compound  symmetry  system  functional  result
thallium(I) selenide  P-3m1  -  rSCAN  density of states within about 0.2 eV of the Fermi level 0.044 states/eV per atom
CoCu8  I4/mmm  -  optPBE-vdW  density of states within about 0.2 eV of the Fermi level 0.609 states/eV per atom; spin polarisation near the Fermi level -50.58 %; largest spin moment on one atom 1.294 μB
ordered Mg0.5Zn0.5Sr  Fm-3m  in the MgLa2Zn lattice  MS0  density of states within about 0.2 eV of the Fermi level 0.643 states/eV per atom; mean Fermi velocity 4.878 10⁵ m/s
Y2S  P63mc  on the lattice of Sc2S  DFT (PBEsol)  density of states within about 0.2 eV of the Fermi level 0.595 states/eV per atom; Drude plasma energy (mean over directions) 2.366 eV; Drude plasma energy (in the basal plane) 2.595 eV; Drude plasma energy (along c) 1.824 eV; resistivity times mean free path, ρλ (mean over directions) 28.87 10⁻¹⁶ Ω m²; resistivity times mean free path, ρλ (in the basal plane) 24.35 10⁻¹⁶ Ω m²
Al4CuTi  P4/mmm  -  r²SCAN+SOC  density of states within about 0.2 eV of the Fermi level 0.573 states/eV per atom
Y2InN  P63/mmc  -  HSE03  density of states within about 0.2 eV of the Fermi level 0.476 states/eV per atom
ordered W2.5Mo0.5Si  P-4m2  in the V5MoSi2 lattice  DFT (r2SCAN)  density of states within about 0.2 eV of the Fermi level 0.358 states/eV per atom
L12 Ni3Sn  Pm-3m  -  DFT (PBEsol)  density of states within about 0.2 eV of the Fermi level 0.693 states/eV per atom; mean Fermi velocity 1.484 10⁵ m/s; resistivity times mean free path, ρλ (mean over directions) 28.55 10⁻¹⁶ Ω m²